Within MACE-MPA-0 (machine-learned potential), ZrMoCS [P-6m2] is found to have a formation energy per atom of -0.8 eV per atom.